r²SCAN predicts that Fe7Ir [Im-3m] has a Bader volume averaged over Fe sites of 11.3 Å³ and a Bader volume averaged over Ir sites of 18.5 Å³. r2SCAN+rVV10 gives triclinic Ag₂PTeSe₄ [P1] a Bader volume averaged over Ag sites of 21.3 Å³, a Bader volume averaged over P sites of 20.2 Å³, a Bader volume averaged over Te sites of 27.8 Å³ and a Bader volume averaged over Se sites of 27.0 Å³.